Q: What does r2SCAN+rVV10 give for a bilayer of MoSiGeN4 (N-Si-N-Mo-N-Ge-N from the bottom) on WSi2N4 with its upper layer shifted 7/12 of the cell's long diagonal from AbBcBbA AbBcBbA stacking (sites lettered from the bottom, anions in capitals, strained to a common lattice, AbBcBbA BcCaCcB is at 1/3) (remark: not checked against measurements)?
A: The ΔE relative to AbBcBbA BcCaCcB stacking is 7.45 meV per unit cell, the interlayer distance between facing atomic planes is 3.040 Å and the potential step ΔV (upper minus lower vacuum) is -672.8 mV.